Computed values

## N vacancy near the interface of Si3N4 on the polar faces of Al0.25Ga0.75N, interface 2 between Al0.25Ga0.75N (N face, (000-1)) and amorphous Si3N4, 2.3 Å into the Si3N4, 3 Si nearest neighbours
HSE06 results
remark: one site in one model; the glass itself may hold the carrier; includes a wider rearrangement of the stack; the defect moves or rebonds away from this site; not converged with the cell's size; this method missed its lab check
Et − Ev (+3/-1), Al0.25Ga0.75N: 3.04 eV
thermodynamic transition level (+3/-1), energy below the conduction band edge of Al0.25Ga0.75N: 0.69 eV
defect level (+3/-1) above EV of a-Si3N4: 2.45 eV
energy from the +3/-1 transition level up to the amorphous Si3N4 CBM: 1.99 eV